First-principles data

[r²SCAN] (010) Na1 Nd2 O6 Os1 surface (P21/c, no. 14), O termination above O (remark: 4f moments left out): moment within spheres of topmost atoms (Os) = 1.20 μB
[r2SCAN+U] (010) Mg2 Ni1 O3 surface (Immm, no. 71), Mg2 Ni1 O3 termination above Mg2 Ni1 O3: moment within spheres of topmost atoms (Ni) = 1.67 μB